Calculated properties

| Compound | Symmetry | Method | Result | measured |
|---|---|---|---|---|
| BaZrSb2O6 | P-3m1, #164 | r2SCANh | high-frequency relative permittivity 3.65; lowest optical phonon frequency at Γ 72 cm⁻¹; max. Gamma-point phonon frequency (incl. LO/TO splitting) 881 cm⁻¹ | - |
| KNa2PO4 | P21/c | r2SCAN meta-GGA | high-frequency relative permittivity 2.29; lowest optical phonon frequency at Γ 38 cm⁻¹; max. Gamma-point phonon frequency (incl. LO/TO splitting) 1097 cm⁻¹; average frequency ω_avg of the polar lattice vibrations 87 cm⁻¹ | - |
| Sr2BeSi2O7 | P-421m | r2SCAN meta-GGA | high-frequency relative permittivity 2.82; lowest optical phonon frequency at Γ 76 cm⁻¹; max. Gamma-point phonon frequency (incl. LO/TO splitting) 1094 cm⁻¹ | - |
| BeB2S4 | I-4 | r2SCAN meta-GGA | high-frequency relative permittivity 6.05; lowest optical phonon frequency at Γ 233 cm⁻¹; max. Gamma-point phonon frequency (incl. LO/TO splitting) 734 cm⁻¹; average frequency ω_avg of the polar lattice vibrations 571 cm⁻¹ | - |
| Ba2Hg(BO3)2 | Pnnm | r2SCAN0 | high-frequency relative permittivity 2.62; lowest optical phonon frequency at Γ 4 cm⁻¹; max. Gamma-point phonon frequency (incl. LO/TO splitting) 1483 cm⁻¹ | - |
| Pb4Zr3TiO12 | R3m | HSE06 hybrid DFT | high-frequency relative permittivity 5.25; lowest optical phonon frequency at Γ 23 cm⁻¹; max. Gamma-point phonon frequency (incl. LO/TO splitting) 784 cm⁻¹ | - |
| Si29C31 | Cm, #8 | r2SCAN meta-GGA | high-frequency relative permittivity 6.67; lowest optical phonon frequency at Γ 148 cm⁻¹; max. Gamma-point phonon frequency (incl. LO/TO splitting) 982 cm⁻¹; average frequency ω_avg of the polar lattice vibrations 807 cm⁻¹ | - |
| CeHf3O8 | P-1, #2 | HSE06 hybrid DFT | high-frequency relative permittivity 4.54; lowest optical phonon frequency at Γ 68 cm⁻¹; max. Gamma-point phonon frequency (incl. LO/TO splitting) 769 cm⁻¹ | - |
| NaTaWO6 | P3 | r2SCANh | high-frequency relative permittivity 3.68; lowest optical phonon frequency at Γ 107 cm⁻¹; max. Gamma-point phonon frequency (incl. LO/TO splitting) 872 cm⁻¹ | - |
| La2BeO4 | Pnma, #62 | r2SCAN meta-GGA | high-frequency relative permittivity 3.86; lowest optical phonon frequency at Γ 40 cm⁻¹; max. Gamma-point phonon frequency (incl. LO/TO splitting) 853 cm⁻¹; average frequency ω_avg of the polar lattice vibrations 169 cm⁻¹ | - |
| anatase TiO2 | I41/amd | r2SCAN meta-GGA | high-frequency relative permittivity 6.01; lowest optical phonon frequency at Γ 137 cm⁻¹; max. Gamma-point phonon frequency (incl. LO/TO splitting) 860 cm⁻¹ | electronic permittivity = 6.25 (anatase, single crystal, from square of refractive index) |
| BAsO3 | Pna21 | r2SCAN meta-GGA | high-frequency relative permittivity 2.66; lowest optical phonon frequency at Γ 39 cm⁻¹; max. Gamma-point phonon frequency (incl. LO/TO splitting) 1462 cm⁻¹ | - |
| Gd3NbO7 | Ama2, #40 | PBEsol, on the structure from r2SCAN | high-frequency relative permittivity 5.20 | - |
| chalcopyrite ZnSiAs2 | I-42d | r2SCANh | high-frequency relative permittivity 10.21; lowest optical phonon frequency at Γ 83 cm⁻¹; max. Gamma-point phonon frequency (incl. LO/TO splitting) 417 cm⁻¹ | electronic permittivity = 10.308 (in the basal plane) |
| WMoO6 | R-3 | r2SCAN+U | high-frequency relative permittivity 8.88; minimum optical vibrational frequency -340 cm⁻¹; max. Gamma-point phonon frequency (incl. LO/TO splitting) 1033 cm⁻¹; greatest of the three principal refractive indices 3.03; largest principal Born effective charge of W 13.40 e | - |
| MgAl3GeN5 | P21, #4 | r2SCAN meta-GGA | high-frequency relative permittivity 4.37; lowest optical phonon frequency at Γ 121 cm⁻¹; max. Gamma-point phonon frequency (incl. LO/TO splitting) 886 cm⁻¹ | - |